Within HSEsol, Al2CrZr3C2 [P3m1] is found to have a density of states within about 0.2 eV of the Fermi level of 0.229 states/eV per atom, a spin polarisation near the Fermi level of -5.69 % and a largest spin moment on one atom of 2.446 μB.

Co2Ni2Mo3Ta [Fmm2] was studied in HSE06 (remark: doubtful: the k-mesh, or the interpolation on it, may be too coarse), where its density of states within about 0.2 eV of the Fermi level equals 0.521 states/eV per atom.

Ni3IrZr2Si4 [P-4m2] (-0.5% biaxial strain parallel to (001)) was studied in TPSS, where its density of states within about 0.2 eV of the Fermi level equals 0.413 states/eV per atom.

LaAl2Si2 [P-3m1] was studied in HSE06, where its density of states within about 0.2 eV of the Fermi level equals 0.319 states/eV per atom.

Within PBEsol, PdMoTi2 [P4/mmm] is found to have a density of states within about 0.2 eV of the Fermi level of 0.683 states/eV per atom, a mean Fermi velocity of 3.249 10⁵ m/s, a shear modulus (Hill average) of 52.23 GPa, a Young's modulus (Hill average) of 142.8 GPa, an elastic constant C13 of 119.2 GPa and an elastic constant C33 of 284.9 GPa.

MnCo2Ge [Fm-3m] (+1.6% biaxial strain in the (001) plane, other dimensions held) was studied in r2SCAN, where its density of states within about 0.2 eV of the Fermi level equals 0.351 states/eV per atom, its mean Fermi velocity equals 5.121 10⁵ m/s, its spin polarisation near the Fermi level equals 67.04 %, its largest spin moment on one atom equals 3.308 μB, its energy relative to the unstrained cell equals 7.958 meV/atom and its mean in-plane stress, positive in tension equals 6.867 GPa. Experiment gives unstrained MnCo2Ge (L21, Fm-3m) an ordered moment of 3.6 μB (for Mn).

Within r2SCAN, Ti2YN3 [I4/mmm] (-1% biaxial strain parallel to (001)) (remark: doubtful: the average over energy may be far from the value at the Fermi level itself, and can even change the other way) is found to have a density of states within about 0.2 eV of the Fermi level of 0.390 states/eV per atom.

Within HSE06, NiPd2 [P-3m1] is found to have a density of states within about 0.2 eV of the Fermi level of 0.308 states/eV per atom, a spin polarisation near the Fermi level of -31.13 % and a largest spin moment on one atom of 1.439 μB.